Fe2PtPd9 (P4/mmm) by EAM (force field) -> single-crystal elastic constant C44 85.67 GPa
ordered Sn$_{0.25}$Si$_{1.25}$Ge$_{0.5}$C (#156) by PET-OMAD-S (machine-learned potential) -> single-crystal elastic constant C44 58.53 GPa
LaBi2ScO6 (R3) by PET-OMat-S (machine-learned potential) -> single-crystal elastic constant C44 37.60 GPa, ν (Hill average) 0.365, aggregate compressional wave velocity V$_{P}$ 3.860 km/s, v$_{t}$ (polycrystal) 1.778 km/s, elastic Debye temperature θ$_{D}$ 237.1 K
Bi$_{2}$RuFeO$_{6}$ (#146) by MACE-MPA-0 (machine-learned potential) (remark: doubtful: the cell's symmetry or starting geometry may have kept it from a lower structure) -> single-crystal elastic constant C44 45.57 GPa
Sr$_{2}$ScNbO$_{6}$ (#123) by MACE-MPA-0 (machine-learned potential) -> single-crystal elastic constant C44 78.82 GPa
VAl$_{3}$O$_{6}$ (#146) by PET-OMat-S (machine-learned potential) -> single-crystal elastic constant C44 105.5 GPa
InPO$_{4}$ (#152) by MACE-MPA-0 (machine-learned potential) -> single-crystal elastic constant C44 16.25 GPa, ν (Hill average) 0.242, aggregate compressional wave velocity V$_{P}$ 3.365 km/s, v$_{t}$ (polycrystal) 1.963 km/s, elastic Debye temperature θ$_{D}$ 260.2 K
ordered In$_{0.6}$Sc$_{0.4}$N (#166) by PET-OMAD-S+D3(BJ) (machine-learned potential) -> single-crystal elastic constant C44 96.94 GPa